Computed values

crystal, symmetry, case, functional, remark, result
Cu1 Ga1 O1 Te1, R3m, pressurized to 2 GPa, rSCAN, -, density of states within about 0.2 eV of the Fermi energy 0.359 states/eV per atom
WTiO4, Cmmm, -, LAK, -, density of states within about 0.2 eV of the Fermi energy 0.608 states/eV per atom
PtFeCo3Ni3, P4mm, -, DFT-PBEsol, -, density of states within about 0.2 eV of the Fermi energy 1.131 states/eV per atom; electron spin polarization in an energy window around EF -67.12 %; maximum spin magnetic moment on a single atom 2.779 μ_B
Ir2 Si1, P63/mmc, pressurized to 5 GPa, MS2, -, density of states within about 0.2 eV of the Fermi energy 0.456 states/eV per atom
Ga1 Ge1 Sc1 Se4, I-4m2, -, TPSS, -, density of states within about 0.2 eV of the Fermi energy 0.257 states/eV per atom
Pt2Ni2GeSi3, Pm, -1.6% biaxial strain in the (001) plane, DFT-PBE, -, density of states within about 0.2 eV of the Fermi energy 0.343 states/eV per atom
Nb1 O6 Zr2, Immm, biaxially strained by -2.4% in the (001) plane, LAK, -, density of states within about 0.2 eV of the Fermi energy 0.633 states/eV per atom; strain-induced change in total energy 17.47 meV per atom; mean biaxial stress (tension positive) -10.52 GPa
Ni1 Pt2 Si4 Ti1, Pm, biaxially strained by +0.8% in the (010) plane, DFT-PBEsol, -, density of states within about 0.2 eV of the Fermi energy 0.600 states/eV per atom; strain-induced change in total energy 1.196 meV per atom; mean biaxial stress (tension positive) 1.487 GPa
C3 Ge5, Cm, "+3% biaxial strain parallel to (001), zero out-of-plane strain", GFN1-xTB (tight binding), -, density of states within about 0.2 eV of the Fermi energy 0.166 states/eV per atom; strain-induced change in total energy 15.56 meV per atom; mean biaxial stress (tension positive) 4.603 GPa
Li1 O3 Os1, R-3c, biaxially strained by +3% in the (0001) plane, RPBE, -, density of states within about 0.2 eV of the Fermi energy 0.520 states/eV per atom
γ-ZrH, -, -, DFT-PBEsol, -, density of states within about 0.2 eV of the Fermi energy 0.530 states/eV per atom; average vF 3.633 10⁵ m/s
Hf1 N4 Ti3, P4/mmm, "+3% biaxial strain parallel to (100), zero out-of-plane strain", DFT-PBE, -, density of states within about 0.2 eV of the Fermi energy 0.453 states/eV per atom; strain-induced change in total energy 32.68 meV per atom; mean biaxial stress (tension positive) 16.11 GPa
Co3Ni3Sb2, P4mm, +0.5% uniaxial strain along [100], DFT-PBEsol, -, density of states within about 0.2 eV of the Fermi energy 0.752 states/eV per atom; electron spin polarization in an energy window around EF -23.09 %; maximum spin magnetic moment on a single atom 0.550 μ_B; strain-induced change in total energy 0.210 meV per atom; longitudinal stress in uniaxial tension (+) or compression (−) 1.112 GPa
Ga1 Sb1 Se2 Te1, Pm, uniaxial strain ε = +3% along [100], PBE+D3(BJ), -, density of states within about 0.2 eV of the Fermi energy 0.295 states/eV per atom; strain-induced change in total energy 3.168 meV per atom; longitudinal stress in uniaxial tension (+) or compression (−) 1.256 GPa
Cs2LiMnF6, Fm-3m, -, DFT-PBEsol, -, density of states within about 0.2 eV of the Fermi energy 0.474 states/eV per atom; electron spin polarization in an energy window around EF 100 %; maximum spin magnetic moment on a single atom 3.643 μ_B
BaTaO3, Pm-3m, -2% biaxial strain in the (001) plane, DFT-PBE, -, density of states within about 0.2 eV of the Fermi energy 0.223 states/eV per atom
Au2 In3 Sb1, R3m, biaxially strained by +2% in the (0001) plane, DFT-PBE, -, density of states within about 0.2 eV of the Fermi energy 0.378 states/eV per atom; mean biaxial stress (tension positive) 1.289 GPa
Nb2Cr2CN, P4mm, -2.25% biaxial strain in the (001) plane, SCAN, -, density of states within about 0.2 eV of the Fermi energy 0.332 states/eV per atom
Co5 Pd1, P-6m2, -, DFT (LDA), -, density of states within about 0.2 eV of the Fermi energy 0.948 states/eV per atom; electron spin polarization in an energy window around EF -62.87 %; maximum spin magnetic moment on a single atom 1.696 μ_B
Al4 La1 Ti1, P6/mmm, uniaxial strain ε = +1.5% along [11-20], r²SCAN+SOC, -, density of states within about 0.2 eV of the Fermi energy 0.584 states/eV per atom; strain-induced change in total energy 2.078 meV per atom; longitudinal stress in uniaxial tension (+) or compression (−) 2.174 GPa
Ag4 Cd2 In1 Sn1, R-3m, -, r²SCAN+rVV10, -, density of states within about 0.2 eV of the Fermi energy 0.285 states/eV per atom
Al3 Ti1, Imm2, -, BLYP, -, density of states within about 0.2 eV of the Fermi energy 0.460 states/eV per atom; average vF 4.878 10⁵ m/s
As1 Ge1 N1 Zn1, P3m1, pressurized to 5 GPa, SCAN, -, density of states within about 0.2 eV of the Fermi energy 0.486 states/eV per atom
rock-salt TiN, Fm-3m, "+2% biaxial strain parallel to (110), zero out-of-plane strain", DFT-PBE, -, density of states within about 0.2 eV of the Fermi energy 0.452 states/eV per atom; average vF 6.643 10⁵ m/s; strain-induced change in total energy 14.95 meV per atom; mean biaxial stress (tension positive) 12.16 GPa
C1 N2 Nb2 W1, Immm, -, DFT-PBEsol, -, density of states within about 0.2 eV of the Fermi energy 0.492 states/eV per atom
RuIr, P-6m2, on the lattice of LiIr, SCAN, doubtful, density of states within about 0.2 eV of the Fermi energy 0.843 states/eV per atom
SrCd2PSb, P3m1, -, DFT (LDA), -, density of states within about 0.2 eV of the Fermi energy 0.029 states/eV per atom
Co1 Cu1 Zr4, I422, at the lattice parameters of Zr4CoAu, DFT-PBE, -, density of states within about 0.2 eV of the Fermi energy 1.278 states/eV per atom
Si2 Ti1 V1, Pmmm, sheared by +3.6% between the [100] and [010] axes, DFT-r2SCAN, -, density of states within about 0.2 eV of the Fermi energy 0.635 states/eV per atom; average vF 4.146 10⁵ m/s; strain-induced change in total energy 9.509 meV per atom; shear stress 6.327 GPa
Hg2 O1, Pn-3m, -, PBE+D3(BJ), doubtful, density of states within about 0.2 eV of the Fermi energy 0.246 states/eV per atom
Bi1 Fe2 O6 Ru1, R3, pressurized to 5 GPa, DFT-PBEsol, not the ground state, density of states within about 0.2 eV of the Fermi energy 0.618 states/eV per atom; electron spin polarization in an energy window around EF -68.28 %; maximum spin magnetic moment on a single atom 3.472 μ_B
Nb1 S1 Te1, P-6m2, -, PBE+D3(BJ), -, density of states within about 0.2 eV of the Fermi energy 1.160 states/eV per atom